Computed values

monoclinic HfO2 in P21/c, Al on Hf's site next to Si on Hf's site, charge 0, spin 1/2, about C1 symmetry, nucleus: Si with 4 O at 1.64 to 1.66 Å, part of the defect, 2.87 Å from the atom with the most spin | HSE (remark: a lower, rearranged state exists; the isotropic part lacks core polarization) | ²⁹Si a_iso 17.7 MHz | anisotropic HF interaction constant b for ²⁹Si (defined by A∥ = a + 2b) -0.62 MHz
hafnium zirconate in Pc, monoclinic, Co-on-Hf substitution, polar orthorhombic phase, Hf and Zr in alternate (001) planes, charge -1, spin 2, about C1 symmetry, nucleus: Zr with 7 O at 2.00 to 2.29 Å, 3.54 Å from the atom with the most spin | r2SCAN on HSE06 geometries (remark: not checked against measurements; the sign means little, as η is near 1) | quadrupolar coupling constant of ⁹¹Zr -22.9 MHz